DFT results

Q: What does transition-state theory with Eckart tunneling on ωB97M-V//ωB97X-D3(BJ) give for the bimolecular oxidative-addition reaction between RhCl₃(g) and GeH₄(g) producing RhH(GeH₃)Cl₃(g) (remark: this method missed its lab check on rates; a ground state's spin is unsure; part of the path wasn't followed, so the barrier may be higher; overstated, as the saddle lies below the reactants; may be far slower at low pressure)?
A: The log10 of the reaction probability per collision (100 °C, high-pressure limit) is -0.2, the log10 of the reaction probability per collision (200 °C, high-pressure limit) is -0.7, the log10 of the reaction probability per collision (300 °C, high-pressure limit) is -1.2 and the log10 of the reaction probability per collision (400 °C, high-pressure limit) is -1.6.

Task: estimate the transition-state theory with Eckart tunneling on ωB97M-V//ωB97X-D3(BJ) result for the gas-phase protolysis Pt(NH2)3F3 + NH3 → Pt(NH2)4F2 + HF (remark: this method missed its lab check on rates; spin-contaminated; part of the path wasn't followed, so the barrier may be higher).
Answer: log10 of the reaction probability per collision (100 °C, high-pressure limit) -14.3, log10 of the reaction probability per collision (200 °C, high-pressure limit) -12.5, log10 of the reaction probability per collision (300 °C, high-pressure limit) -11.3 and log10 of the reaction probability per collision (400 °C, high-pressure limit) -10.5

Q: What does transition-state theory with Eckart tunneling on ωB97M-V//ωB97X-D3(BJ) give for the gas-phase oxidative addition CuCp + HCl → CuHCpCl (remark: this method missed its lab check on rates; needs a change of spin, so may be far slower; may be far slower at low pressure; a path in another spin may be far faster)?
A: The log10 of the reaction probability per collision (100 °C, triplet path, high-pressure limit) is -24.3, the log10 of the reaction probability per collision (200 °C, triplet path, high-pressure limit) is -19.7, the log10 of the reaction probability per collision (300 °C, triplet path, high-pressure limit) is -16.6 and the log10 of the reaction probability per collision (400 °C, triplet path, high-pressure limit) is -14.5.

Task: estimate the transition-state theory with Eckart tunneling on ωB97M-V//ωB97X-D3(BJ) result for the gas-phase abstraction Ga(C2H5)3 + Cl → Ga(CH3CH)(C2H5)2 + HCl (remark: in ωB97M-V at 300 °C it's limited by collisions, so only an upper bound; overstated, as the saddle lies below the reactants; the pair may be trapped as a complex).
Answer: log10 of the reaction probability per collision (100 °C, high-pressure limit) 0.0, log10 of the reaction probability per collision (200 °C, high-pressure limit) 0.0, log10 of the reaction probability per collision (300 °C, high-pressure limit) 0.0 and log10 of the reaction probability per collision (400 °C, high-pressure limit) 0.0

Task: estimate the transition-state theory with Eckart tunneling on ωB97M-V//ωB97X-D3(BJ) result for gas-phase abstraction from Al(C₂H₅)₃ by NH₂ to form Al(C₂H₄)(C₂H₅)₂ and NH₃ (remark: in ωB97M-V at 300 °C it's limited by collisions, so only an upper bound; overstated, as the saddle lies below the reactants).
Answer: log10 of the reaction probability per collision (100 °C, high-pressure limit) 0.0, log10 of the reaction probability per collision (200 °C, high-pressure limit) 0.0, log10 of the reaction probability per collision (300 °C, high-pressure limit) 0.0 and log10 of the reaction probability per collision (400 °C, high-pressure limit) 0.0

Q: What does transition-state theory with Eckart tunneling on ωB97M-V//ωB97X-D3(BJ) give for the gas-phase protolysis W(OH)2Cl3 + H2O → W(OH)3Cl2 + HCl (remark: this method missed its lab check on rates; strong spin-orbit coupling is left out)?
A: The log10 of the reaction probability per collision (100 °C, high-pressure limit) is -6.0, the log10 of the reaction probability per collision (200 °C, high-pressure limit) is -5.7, the log10 of the reaction probability per collision (300 °C, high-pressure limit) is -5.5 and the log10 of the reaction probability per collision (400 °C, high-pressure limit) is -5.4.

Q: What does transition-state theory with Eckart tunneling on ωB97M-V//ωB97X-D3(BJ) give for the vapor-phase protolysis CrO₂Cl₂ + HN(CH₃)₂ -> CrO₂(N(CH₃)₂)Cl + HCl (remark: this method missed its lab check on rates)?
A: The log10 of the reaction probability per collision (100 °C, high-pressure limit) is -9.7, the log10 of the reaction probability per collision (200 °C, high-pressure limit) is -8.8, the log10 of the reaction probability per collision (300 °C, high-pressure limit) is -8.1 and the log10 of the reaction probability per collision (400 °C, high-pressure limit) is -7.7.

Task: estimate the transition-state theory with Eckart tunneling on ωB97M-V//ωB97X-D3(BJ) result for the gas-phase reaction RuCp2 + Si(NH2)(OSiH3)3 → Ru(NH2)Cp + Si(OSiH3)3(cyclo[CHCHCHCHCH]) (second reactant: a molecular model of an amino group on oxide; surface modeled: silicon oxynitride) (remark: not checked against measurements; another of the model's groups binds in the highest saddle, which may lie too low).
Answer: log10 of the reaction probability per collision (100 °C, high-pressure limit) -45.8, log10 of the reaction probability per collision (200 °C, high-pressure limit) -36.5, log10 of the reaction probability per collision (300 °C, high-pressure limit) -31.4 and log10 of the reaction probability per collision (400 °C, high-pressure limit) -27.9

Task: estimate the transition-state theory with Eckart tunneling on ωB97M-V//ωB97X-D3(BJ) result for the gas-phase addition MoO2(acac)2 + BH3 → MoH(O)(BH2O)(acac)2 (acac: acetylacetonate) (remark: not checked against measurements; overstated, as the saddle lies below the reactants; may be far slower at low pressure).
Answer: log10 of the reaction probability per collision (100 °C, high-pressure limit) -0.4, log10 of the reaction probability per collision (200 °C, high-pressure limit) -1.1, log10 of the reaction probability per collision (300 °C, high-pressure limit) -1.7 and log10 of the reaction probability per collision (400 °C, high-pressure limit) -2.1

Task: estimate the transition-state theory with Eckart tunneling on ωB97M-V//ωB97X-D3(BJ) (ωB97X-V for some structures) result for the gas-phase silylation NiCl2 + SiHCl3 → Ni(SiCl3)Cl + HCl (remark: not checked against measurements; needs a change of spin, so may be far slower; another path, which needs no crossing of spins, may set the rate).
Answer: log10 of the reaction probability per collision (100 °C, singlet path, high-pressure limit) -17.5, log10 of the reaction probability per collision (200 °C, singlet path, high-pressure limit) -14.7, log10 of the reaction probability per collision (300 °C, singlet path, high-pressure limit) -12.8 and log10 of the reaction probability per collision (400 °C, singlet path, high-pressure limit) -11.5

Q: What does transition-state theory with Eckart tunneling on ωB97M-V//ωB97X-D3(BJ) give for the gas-phase reaction Ru(tmm)(CO)2 + C6H5OH → RuH(OC6H5)(tmm)(CO)2 (second reactant: a molecular model of a phenolic hydroxyl; surface modeled: an oxidised carbon mask, or a resist; tmm: trimethylenemethane) (remark: not checked against measurements; in ωB97M-V at 300 °C it's limited by the product's own Gibbs energy, so only an upper bound; a species has a lower, rearranged form; a lower saddle may exist; needs a change of spin, so may be far slower; the path was sought to a higher form of the product, so it may be slower; a species is a high-lying triplet, not what would really form)?
A: The log10 of the reaction probability per collision (100 °C, singlet path, high-pressure limit) is -24.6, the log10 of the reaction probability per collision (200 °C, singlet path, high-pressure limit) is -20.4, the log10 of the reaction probability per collision (300 °C, singlet path, high-pressure limit) is -17.6 and the log10 of the reaction probability per collision (400 °C, singlet path, high-pressure limit) is -15.6.

Task: estimate the transition-state theory with Eckart tunneling on ωB97M-V//ωB97X-D3(BJ) result for the reaction of GeH₃NH₂ with NH₃ to form GeH₂(NH₂)₂ and H₂ in the gas phase (remark: this method missed its lab check on rates).
Answer: log10 of the reaction probability per collision (100 °C, high-pressure limit) -29.3, log10 of the reaction probability per collision (200 °C, high-pressure limit) -24.2, log10 of the reaction probability per collision (300 °C, high-pressure limit) -20.8 and log10 of the reaction probability per collision (400 °C, high-pressure limit) -18.3

Task: estimate the transition-state theory with Eckart tunneling on ωB97M-V//ωB97X-D3(BJ) result for the gas-phase abstraction Ni(Me-amd)2 + OH → Ni(CH3NC(CH2)NCH3)(Me-amd) + H2O (Me-amd: N,N'-dimethylacetamidinate) (remark: not checked against measurements; overstated, as the saddle lies below the reactants).
Answer: log10 of the reaction probability per collision (100 °C, high-pressure limit) 0.0, log10 of the reaction probability per collision (200 °C, high-pressure limit) -0.1, log10 of the reaction probability per collision (300 °C, high-pressure limit) -0.4 and log10 of the reaction probability per collision (400 °C, high-pressure limit) -0.9

Q: What does transition-state theory with Eckart tunneling on ωB97M-V//ωB97X-D3(BJ) give for the gas-phase protolysis Cu(dmap)2 + N2H4 → Cu(NH2NH)(dmap) + Hdmap (Hdmap: 1-dimethylamino-2-propanol, dmap: 1-dimethylamino-2-propoxide) (remark: this method missed its lab check on rates)?
A: The log10 of the reaction probability per collision (100 °C, high-pressure limit) is -11.2, the log10 of the reaction probability per collision (200 °C, high-pressure limit) is -9.3, the log10 of the reaction probability per collision (300 °C, high-pressure limit) is -8.7 and the log10 of the reaction probability per collision (400 °C, high-pressure limit) is -8.2.